DFT results

Task: estimate the r2SCAN meta-GGA result for AsSO₅ [P1̄].
Answer: theoretical least direct gap 2.18 eV

Q: What does r2SCAN shifted to the HSE06 gap give for armstrongite (CaZrSi₆O₁₅·2H₂O)?
A: The onset of direct absorption at 1 per μm is 7.25 eV, the theoretical onset above band gap is 0.49 eV, the onset of direct absorption at 10 per μm is 7.39 eV, the direct absorption at 589 nm is 0.00 per μm and the efficiency of an ideal solar cell 0.5 μm thick by direct absorption is 0.0 %.